First-principles data

Q: What does r²SCAN give for Ta2SnO6 (C2/m) (-2.4% biaxial strain in the (001) plane, other dimensions held)?
A: The mean distance to the nearest neighbour is 1.934 Å, the shortest distance from Sn to its first shell of neighbours is 2.437 Å and the longest distance from Sn to its first shell of neighbours is 2.450 Å.

Q: What does GGA-PBEsol give for In4AuCoSr2 (Amm2)?
A: The volume is 23.9 Å³/atom.